DFT results

P incorporated on the S sublattice in C1 N1 Na1 S1 (#62) (1 out of 8) was studied in HSE06, where its lattice parameter along the a axis equals 13.60 Å, its b-axis length equals 4.049 Å, its c-axis length equals 5.726 Å, its d_avg (doped site to nearest atom) equals 1.711 Å and its volumetric strain based on volume per atom equals 0.539 %.

Within r²SCAN, vanadium incorporated on the Cr sublattice (site 2 of 4) in Cr8 Ta3 W1 (#156) (1 out of 24) is found to have a lattice parameter along the a axis of 4.854 Å, a c-axis length of 7.961 Å, an average nearest-neighbor distance at the 6-coordinate dopant site of 2.465 Å and a volumetric strain based on volume per atom of 0.391 %.

RuNiAl12 (Amm2) was studied in r²SCAN, where its lattice parameter along the a axis equals 8.765 Å, its b-axis length equals 7.468 Å and its c-axis length equals 6.502 Å.

Al2 As6 In5 P1 (#44) was studied in r²SCAN, where its lattice parameter along the a axis equals 4.208 Å, its b-axis length equals 4.208 Å and its c-axis length equals 41.71 Å.

Within r²SCAN, Mo1 Ru2 (#194) is found to have a lattice parameter along the a axis of 2.741 Å, a c-axis length of 13.08 Å, a ρ_calc of 11.63 g cm⁻³, an avg. NN distance rNN of 2.679 Å and a min. internuclear distance of 2.665 Å.

Be3HgZn2Te6 (P3m1) was studied in r²SCAN, where its lattice parameter along the a axis equals 4.192 Å and its c-axis length equals 20.99 Å.

Within PBEsol, Ge2 Ir2 U1 (#139) (remark: not the ground state) is found to have a lattice parameter along the a axis of 4.064 Å and a c-axis length of 10.33 Å.

Within r²SCAN, Ga2 Ge1 O5 (#63) is found to have a lattice parameter along the a axis of 3.664 Å, a b-axis length of 9.784 Å, a c-axis length of 9.606 Å, a ρ_calc of 5.633 g cm⁻³, an avg. NN distance rNN of 1.875 Å and a Ga–neighbour distance averaged over the 6 closest atoms of 2.015 Å. Measurements on Ga2 Ge1 O5 (Pnnm) find a density of 4.98 g/cm³.

Si incorporated on the Sn sublattice in Ge2 O7 Sn1 Zn1 (#5) (1 out of 4) was studied in r²SCAN, where its lattice parameter along the a axis equals 6.623 Å, its b-axis length equals 8.297 Å, its c-axis length equals 4.824 Å, its average nearest-neighbor distance at the 6-coordinate dopant site equals 1.805 Å and its volumetric strain based on volume per atom equals -4.342 %.

Within HSE06, Se incorporated on the O sublattice (6-fold site) in Ba1 La2 O5 Pd1 (#127) (1 out of 20) is found to have a lattice parameter along the a axis of 6.955 Å, a c-axis length of 6.020 Å, a d_avg (doped site to nearest atom) of 2.303 Å and a volumetric strain based on volume per atom of 4.128 %.

Within r²SCAN, Bi1 Zr8 (#139) is found to have a lattice parameter along the a axis of 9.915 Å, a c-axis length of 4.276 Å, a ρ_calc of 7.417 g cm⁻³, an avg. NN distance rNN of 3.136 Å and a min. internuclear distance of 3.110 Å.

Ce incorporated on the Sr sublattice in Cu2 O3 Sr1 (#65) (1 out of 6) was studied in PBEsol, where its lattice parameter along the a axis equals 3.951 Å, its b-axis length equals 11.38 Å, its c-axis length equals 3.426 Å, its average nearest-neighbor distance at the 8-coordinate dopant site equals 2.426 Å and its volumetric strain based on volume per atom equals -1.288 %.